DFT results

crystal	space group	functional	remark	magnetization M [μ_B/atom]	measured
orthorhombic Al2Fe3Si4	Cmcm, orthorhombic	r²SCAN	-	0.0	-
tetragonal NbTa4Ba3O15	P4/mbm, tetragonal	r²SCAN	-	0.0	-
Pd5Au7	C2/m	r²SCAN+rVV10	-	0.0	-
monoclinic Zn24Hg7CaS32	Cm, monoclinic	r²SCANh	-	0.0	-
orthorhombic CeSbTe	Pnma, orthorhombic	r²SCAN+rVV10	-	0.0	-
monoclinic GeSi2O6	C2, monoclinic	HSE	-	0.0	-
monoclinic Hg2MgTe3	Cc, monoclinic	r²SCAN	-	0.0	-
tetragonal Ir3Rh5	P4/mmm, tetragonal	r²SCAN	-	0.0	-
monoclinic InAg2Te3	Cc, monoclinic	r²SCAN	-	0.0	-
tetragonal In2CdAg2S5	I-42d, tetragonal	r²SCAN	-	0.0	-
monoclinic Al24Ga7MnN32	Cm, monoclinic	r²SCAN	the magnetic order is undecided	0.1	-
trigonal TaFe3Ba3Si2O14	P321, trigonal	HSE	the magnetic order is undecided	0.2	-
monoclinic La8P4Se3	C2/m, monoclinic	r²SCAN+rVV10	-	0.0	-
FeCo4	I4/m	r²SCAN	-	2.0	Fe0.2Co0.8 (alloy): saturation moment per atom 1.95 μB
Ac3Au11	Immm	r²SCAN+rVV10	-	0.0	-
rhombohedral Al3Fe8	R-3m, rhombohedral	r²SCAN+rVV10	-	1.8	-
anti-La2O3-type Mg3N2	-	r²SCAN	-	0.0	-
trigonal La2SbH3	P-3m1, trigonal	HSEsol	-	0.0	-
Zn2OS	I-42d	r²SCAN+rVV10	-	0.0	-
monoclinic Ti8ON3	C2/m, monoclinic	r²SCAN	-	0.0	-
CdGaSbTe	R3m	r²SCAN	-	0.0	-
rhombohedral IrSc6O12	R-3, rhombohedral	r²SCAN	-	0.0	-
L12 In3Tm	-	r²SCAN	4f moments left out	0.0	-
orthorhombic Ta2SrO6	Pnma, orthorhombic	r²SCANh	-	0.0	-
cubic AlAgMg2	Fm-3m, cubic	r²SCAN	-	0.0	-
hexagonal AlTi4CO2	P6_3/mmc, hexagonal	r²SCAN	-	0.0	-
trigonal Al2LaGe2	P-3m1, trigonal	r²SCAN+rVV10	-	0.0	-
orthorhombic IrLu3	Pnma, orthorhombic	r²SCAN+rVV10	-	0.0	-
monoclinic Sr2CuP2O8	C2/m, monoclinic	r²SCAN	-	0.0	-
α-BeSO4	-	r²SCAN	-	0.0	-
orthorhombic Cd3SeS2	Cmc2_1, orthorhombic	r²SCAN	-	0.0	-
monoclinic Mg2Ca2As3	C2/m, monoclinic	r²SCAN	-	0.0	-